Simulation summary

We ran transition-state theory on r2SCAN+rVV10 (no better than guessing on published processes) on the initial uptake of trimethylaluminium after the inhibitor aniline (100 Pa; a full layer wherever it stays) on bare W(110) versus amorphous SiO2 with 4.1 OH per nm² (precursor at 10 Pa) (remark: this method missed its lab check on sticking probabilities; first steps on ideal surfaces, not a film's selectivity; one patch of a glass that a learned potential made; the limits are for a further step that takes 1 s or no time; the slab has a lower form; this approach missed its lab check on selectivity; uptake on W(110) is rough) and found that its lower bound on the orders of magnitude by which uptake is faster on W(110) than on SiO2 at 250 °C is -1.8, its lower bound on the orders of magnitude by which uptake is faster on W(110) than on SiO2 at 350 °C is -4.6, its upper limit of the common logarithm of the uptake rate on W(110) divided by that on SiO2, 250 °C is 0.0 and its upper limit of the common logarithm of the uptake rate on W(110) divided by that on SiO2, 350 °C is 0.0.